First-principles data

chalcopyrite-ordered GaSb<sub>0.5</sub>As<sub>0.5</sub> was studied in r2SCAN+rVV10, where its net magnetic moment μ equals 0.00 μB per atom.
Within r2SCAN meta-GGA, the titanium zinc carbide Ti<sub>3</sub>Zn<sub>3</sub>C (No. 227) is found to have a net magnetic moment μ of 0.14 μB per atom.
Sc<sub>2</sub>SnC MAX phase was studied in r2SCAN+rVV10, where its net magnetic moment μ equals 0.00 μB per atom.
the yttrium magnesium zirconium oxide Y<sub>2</sub>MgZrO<sub>6</sub> (No. 14) was studied in r2SCAN meta-GGA, where its net magnetic moment μ equals 0.00 μB per atom.
Within r2SCAN meta-GGA, ReO3-type CaZrF<sub>6</sub> is found to have a net magnetic moment μ of 0.00 μB per atom.
Within r2SCAN+rVV10, the scandium bismuth selenide Sc<sub>4</sub>Bi<sub>3</sub>Se (No. 65) is found to have a net magnetic moment μ of 0.00 μB per atom.
Within r2SCAN meta-GGA, CoPSe (No. 61) is found to have a net magnetic moment μ of 0.00 μB per atom.
Within r2SCAN meta-GGA, the zirconium aluminum silicide Zr<sub>2</sub>AlSi (No. 38) is found to have a net magnetic moment μ of 0.00 μB per atom.
the chromium molybdenum oxide Cr<sub>3</sub>MoO<sub>6</sub> (No. 146) was studied in r2SCAN+U+rVV10, where its net magnetic moment μ equals 0.00 μB per atom.
Within r2SCAN meta-GGA, the strontium magnesium nitride SrMg<sub>2</sub>N<sub>2</sub> (No. 164) is found to have a net magnetic moment μ of 0.00 μB per atom.
Within r2SCAN meta-GGA, RbBSe<sub>3</sub> (No. 14) is found to have a net magnetic moment μ of 0.00 μB per atom.
AlHf4N3 (P63/mmc) was studied in r2SCAN meta-GGA, where its net magnetic moment μ equals 0.00 μB per atom.